DFT results

gaseous NbH5 | PBE0-D3(BJ) | r_min(Nb–H), centre to ligand 1.712 Å | longest Nb–H coordination distance at the Nb center 1.774 Å | q(Nb) of the central atom, IAO 0.98 e | atoms-in-molecules (AIM) charge of the central Nb atom 1.91 e